DFT results

- WTaRu6 in P-6m2, no. 187: DFT-LDA calculated electronic band gap 0.00 eV
- SnGeSeTe in R3m, no. 160: DFT (PBEsol) calculated E_g^dir 0.241 eV
- Ta2VRh in P4/mmm, no. 123: r2SCAN meta-GGA intrinsic resistivity at 300 K 32.5 micro-ohm cm
- RbLi2ScSb2 in P-3m1, no. 164: AM05 calculated E_g^dir 0.485 eV
- Hg2Be3S3Te2 in R3m, no. 160: DFT (PBEsol) DOS within ~0.2 eV of E_F 0.113 states/eV per atom
- V2CuS4 in Imm2, no. 44, at 5 GPa: WC DOS within ~0.2 eV of E_F 0.645 states/eV per atom
- TiCuZnCd in Pmmm, no. 47, in the unit cell of TiCuZnAl: MS-B86bl calculated electronic band gap 0.00 eV
- BaTe in P63/mmc, no. 194: DD-r2SCANH calculated electronic band gap 2.45 eV
- Pb4MgS3Se2 in I4mm, no. 107: HSE06 hybrid DFT calculated E_g^dir 1.202 eV
- NbW2Mo3 in Amm2: HISS calculated electronic band gap 0.00 eV
- Ba2Ag2SeTeH2 in P4mm, no. 99, in the unit cell of Ba2Ag2SeTeF2: PET-MAD-S 1.6+D3(BJ) (machine-learned potential) lowest q = 0 optical phonon frequency ν_opt (minus sign if imaginary) 51.86 cm-1
- In2AlGaP3As in Cm, no. 8, +1% equibiaxial strain in (010), other strain components zero: r2SCAN meta-GGA lowest q = 0 optical phonon frequency ν_opt (minus sign if imaginary) 69.29 cm-1
- SrPt2Al9 in P6/mmm, no. 191: HSE06 hybrid DFT formation energy per atom -0.57 eV/atom
- LaBiO2S in P3m1: DFT (PBEsol) (remark: without LO-TO splitting) top zone-centre optical mode 398 cm-1
- V2ZrTiN4 in Cmmm, no. 65: r2SCAN meta-GGA (remark: not the ground state; doubtful) formation energy per atom -1.51 eV/atom
- Mg2NiO3 in Immm, no. 71, [100] axis strained uniaxially by -1.5%: HSE06 hybrid DFT highest Gamma-point phonon wavenumber of the calculated cell 586.7 cm-1, maximum spin magnetic moment on a single atom 1.716 μB, elastic strain energy 2.095 meV per atom, uniaxial stress (+ tensile, − compressive) -4.918 GPa